Calculated properties

P63/mmc Tc(0001) on Cmc21 Si2N2O(110) / r2SCAN+rVV10 with HSE06 band edges (remark: this method failed a lab check: a barrier's change between two metals on one substrate) / Φ_Bn 3.70 eV / Φ_Bp 2.95 eV
I-42d ZnSnSb2(110) on I-42d AgAlTe2(110), fit 3 / HSE06 hybrid DFT (remark: this method missed its lab check) / valence band offset ΔE_v (positive if lower in AgAlTe2) 0.85 eV / conduction band offset ΔE_c (positive if lower in AgAlTe2) -0.75 eV